When the (11-20) surface of RbLaSe2 (R-3m) (17.6 Å film) is calculated with r2SCAN, the EA is 2.09 eV.
When a neutral As monovacancy (next to 4 In) in ordered In0.8Ga0.2As (I-4, no. 82) (40-atom supercell, elemental reference states) is calculated with PET-OMat-S (machine-learned potential), the formation enthalpy is 2.11 eV.
When Ga3Al4BN8 (Cm) is calculated with r2SCANh, the calculated largest energy gap near the Fermi level is 4.206 eV and the calculated electronic gap between occupied and empty levels is 4.206 eV.
When an As dopant on a Te site (next to 5 Ba and 1 Sr) in ordered Ba0.8Sr0.2Te (Fmmm, no. 69) (substitution level 1/15) is calculated with r2SCAN, the lattice constant a is 6.985 Å, the unit-cell edge length b is 6.970 Å, the unit-cell parameter c is 34.88 Å, the mean dopant-site bond length (CN = 6) is 3.427 Å and the per-atom volume change ΔV/V_0 is -0.956 %.
When a S dopant on a P site in ordered Ba0.5Sr0.5PdP (P-3m1, no. 164) (substitution level 1/8) is calculated with PBEsol (remark: doubtful), the density of states within about 0.4 eV of the Fermi energy is 0.523 states/eV per atom.
We ran PBEsol on the Sc-Co-Zn compound Sc2Co2Zn (Immm, no. 71) and found that its density of states within about 0.2 eV of the Fermi energy is 0.762 states/eV per atom, its G_VRH is 40.85 GPa, its Hill-averaged Young's modulus is 110.4 GPa, its ν_H is 0.351, its longitudinal sound velocity v_l (polycrystalline) is 5.443 km/s and its speed of sound (shear waves, polycrystal) is 2.606 km/s.
When a neutral Al-on-Sb antisite (site 3 of 3) in ordered In0.2Al0.8Sb (I-4m2, no. 119) (30-atom supercell, elemental reference states) is calculated with vdW-DF-C09 (remark: doubtful: it includes the strain energy of another functional's geometry), the formation enthalpy is 2.56 eV.
When the (110) surface of Al2SiSe (I-42d) (8.0 Å film) is calculated with PBEsol, the surface energy is 0.74 J/m^2.